Calculated properties

We ran r2SCAN on the (11-20) surface of GaAlN2 [R3m] (7.8 Å film) and found that its surface energy is 2.27 J/m2.

When the (11-20) surface of PbSnSSe [R3m] (8.5 Å film) is calculated with PBE, the electron affinity (EA) is 3.48 eV.